We ran r2SCAN with a full core hole on an O atom (neighbours Ga at 1.95 Å (which has 6 O), Ga at 1.96 Å (5 O), In at 2.14 Å (6 O), Ga at 2.27 Å (5 O)) in amorphous In-Ga-O with In:Ga = 2:1 (undefected host, quenched structure no. 2, broadening width 1 eV, energies corrected to reproduce the experimental peak in ZnO) (remark: such values missed their lab check; a learned potential made the glass) and found that its onset of the O K-edge absorption (where the cross-section reaches 0.25 Mb) is 531.93 eV, its centroid of the O K-edge absorption (over 528 to 548 eV) is 538.91 eV, its peak energy of the O K-edge absorption (1st of 2 peaks) is 534.8 eV and its peak energy of the O K-edge absorption (2nd of 2 peaks) is 540.6 eV.